crystal & space group & system & method & remark & result \\
\hline
MoO2Rb2S2 & C2/c & - & MGGAC & - & calculated band gap 2.86 eV \\
Li2MnI5 & Cm & - & r2SCAN+rVV10 & - & highest spin moment of any atom 4.081 μB \\
mercury phosphide HgP2 & P63/mmc & - & TM & doubtful: the gap is so narrow that the bands may be crossed or inverted & calculated band gap 0.10 eV \\
barium silver fluoride BaAgF6 & R-3m & (11-20) surface plane, film thickness 11.3 Å & PBEsol & - & E_vac − E_F 7.76 eV \\
intermetallic Cs3RbHg4 & P1 & - & PBEsol & - & volume 44.7 Å³ per atom \\
intermetallic LaIrIn2(001) surface & Cmcm & film thickness 4.1 Å & r2SCAN & - & N(E) within ~0.2 eV of E_F 1.310 states/eV per atom \\
intermetallic Ba3Pd4Zn4(001) surface & I-43m & film thickness 7.9 Å & r2SCAN+SOC & - & γ_surf 0.84 J/m² \\
rutile O2Sn & - & lithium-on-tin substitution (Li_{Sn}), 1 out of 8 & PBEsol & doubtful: the cell isn't fully relaxed & total magnetic moment per cell 2.953 μB; highest spin moment of any atom 0.380 μB \\
ruthenium oxide RuO2 & Pa-3 & sulfur-on-oxygen substitution (S_{O}), 1 out of 32 & TM & - & N(E) within ~0.4 eV of E_F 0.535 states/eV per atom \\
BrCl5HgInTl & P1 & - & SevenNet-l3i5 (machine-learned potential) & - & formation energy from the elements -0.94 eV/atom \\
C3Hf8N3 & P-1 & - & r2SCAN & - & N(E) within ~0.4 eV of E_F 0.428 states/eV per atom \\
Ni3Ga & Pm-3m & - & PBEsol+DMFT & - & long-time d-shell moment in the paramagnet (maximum over sites) 0.164 μB; maximum equal-time d-shell moment 1.011 μB; quasiparticle mass renormalization 1.713 \\
Ti4Co7Si6 & Im-3m & - & r2SCAN & - & N(E) within ~0.4 eV of E_F 0.722 states/eV per atom \\
gold oxide AuO & I41/a & (110) surface plane, film thickness 12.0 Å & r2SCAN & - & average nearest-neighbor distance ⟨d_NN⟩ 2.018 Å; slab thickness between the outermost nuclei 10.59 Å; shortest nearest-neighbor distance 1.955 Å \\
MgYRh & Pnma & (010) surface, 8.1 Å film & optB88-vdW & doubtful: it includes the strain energy of another functional's geometry & γ_surf 1.29 J/m² \\
gallium aluminum antimonide GaAl6Sb7 & R3m & - & r2SCAN+rVV10 & - & calculated width of the largest electronic gap close to E_F 1.060 eV; calculated E_gap (HOMO-LUMO) 1.060 eV \\